First-principles data

AM05 gives lead aluminate in P21/m an effective mass of electrons of 0.88 m₀.
LDA predicts that RbTlCu4Cl4I2 in Pm has an effective mass of electrons of 0.69 m₀.
r2SCAN gives Ti3Ru2Cu in P4/mmm (+2.4% uniaxial strain along [001]) a density of states within about 0.2 eV of the Fermi energy of 0.646 states/eV per atom, a strain energy of 4.151 meV atom⁻¹ and a uniaxial normal stress (compression negative) of 4.218 GPa.
optB88-vdW predicts that Cu2SO3 in P21/c has a theoretical smallest direct gap of 1.950 eV.
PET-MAD-S 1.6 (machine-learned potential) gives Hg5ZnSe3Te3 in P3m1 a Voigt–Reuss–Hill shear modulus of 13.57 GPa, a Young's modulus E in the Hill approximation of 36.84 GPa, an elastic tensor component C11 of 60.62 GPa, an elastic tensor component C12 of 35.44 GPa, an elastic tensor component C13 of 28.97 GPa and an elastic tensor component C33 of 81.60 GPa.
r2SCAN predicts that ordered AlTe0.5Se0.5 in P-3m1 (remark: doubtful: it includes the strain energy of another functional's geometry) has a ΔH_f of -0.6 eV atom⁻¹.
HSE06 predicts that SrCaAg4Ge2S8 in P222 has a theoretical E_gap of 1.3 eV.
WC predicts that strontium monoxide in P63/mmc (+2% isotropic strain within the (11-20) plane) has an effective mass of electrons of 0.33 m₀. Experiment gives unstrained SrO (Fm-3m) an electron mass of 0.77 m_e (polaron, Hall mobility).
HSE03 gives NbSbTe in P4/nmm a theoretical E_gap of 0.0 eV.
rMS-RPBEl gives V2IrNi2Si4 in P3m1 (+2% [0001] uniaxial strain) a magnetic moment per atom of 0.2 μB per atom.
PBEsol predicts that hcp Co in P63/mmc (spins up-down-up-down) has a theoretical E_gap of 0.0 eV. Experimentally, Co (P63/mmc) has a band gap of 0 eV (a metal, no gap).
optB88-vdW gives C4H9N5 in C2/c (-1.5% biaxial strain in the (001) plane) an effective mass of electrons of 5.59 m₀.
optPBE-vdW gives ordered Ge0.9Sn0.1 in I-4 (+1.6% isotropic strain within the (001) plane) a V/N of 26 A^3/atom.
r2SCAN predicts that BaSrMnZn2As2O2 in I4mm has a density of states within about 0.2 eV of the Fermi energy of 0.058 states/eV per atom, a spin polarization P close to the Fermi level of 38.38 % and a largest local magnetic moment (spin contribution) of 4.345 μ_B.
rev-vdW-DF2 predicts that Mn2GeCl6 in P-31m (remark: without LO-TO splitting) has a highest phonon wavenumber at q = 0 (without LO–TO splitting) of 238 cm-1.
PBEsol predicts that MgWN2 in P63/mmc has a hole effective mass m_h* harmonically averaged over directions of 0.365 m₀.